Calculated properties

We ran DFT (r2SCAN) on Au2 Bi1 Pd9 (space group P4/mmm) and found that its real permittivity ε′ at 633 nm is -10 and its ε″(633 nm) is 19. We ran DFT (r2SCAN) on Ba3 O7 Ru2 (space group I4/mmm) and found that its real permittivity ε′ at 633 nm is 3.9 and its ε″(633 nm) is 0.45. We ran DFT (r2SCAN) on In1 Sr8 (space group I4/mmm) and found that its real permittivity ε′ at 633 nm is -7.3 and its ε″(633 nm) is 8.4. When Nb4 Rh1 (space group Fmmm) is calculated with DFT (r2SCAN), the real permittivity ε′ at 633 nm is -10 and the ε″(633 nm) is 21. When As1 Bi1 Y2 (space group R-3m) is calculated with r²SCAN+rVV10, the real permittivity ε′ at 633 nm is 7.4 and the ε″(633 nm) is 10. When Bi2 La4 S1 Se1 (space group Imma) is calculated with r²SCAN+rVV10, the real permittivity ε′ at 633 nm is 6.5 and the ε″(633 nm) is 5.9. When Mg2Pd2Si3 (space group C2/m) is calculated with DFT (r2SCAN), the real permittivity ε′ at 633 nm is -0.03 and the ε″(633 nm) is 19. When Al2 Ga1 Zn8 (space group C2/m) is calculated with DFT (r2SCAN), the real permittivity ε′ at 633 nm is -28 and the ε″(633 nm) is 10. We ran DFT (r2SCAN) on Ga2 Ta1 Zr1 (space group Pnma) and found that its real permittivity ε′ at 633 nm is 3.7 and its ε″(633 nm) is 22. We ran DFT (r2SCAN) on Co1 Er1 Ge2 (space group Cmcm) and found that its real permittivity ε′ at 633 nm is 2.2 and its ε″(633 nm) is 11. We ran DFT (r2SCAN) on Ca1 Pt2 Sn2 (space group P4/nmm) and found that its real permittivity ε′ at 633 nm is -10 and its ε″(633 nm) is 13. We ran DFT (r2SCAN) on Cu1 Zn5 (space group P-62m) and found that its real permittivity ε′ at 633 nm is 2.2 and its ε″(633 nm) is 43. When Ba3Ag3In8 (space group Immm) is calculated with DFT (r2SCAN), the real permittivity ε′ at 633 nm is -5.6 and the ε″(633 nm) is 23. We ran DFT (r2SCAN) on La2 P3 Pd4 Zn1 (space group P-4m2) and found that its real permittivity ε′ at 633 nm is 0.81 and its ε″(633 nm) is 13. We ran DFT (r2SCAN) on Ba1 In2 Mg1 Ru1 (space group P4/mmm) and found that its real permittivity ε′ at 633 nm is 12 and its ε″(633 nm) is 15. When Au6 Pt1 Sc2 (space group C2/m) is calculated with DFT (r2SCAN), the real permittivity ε′ at 633 nm is 1.4 and the ε″(633 nm) is 18.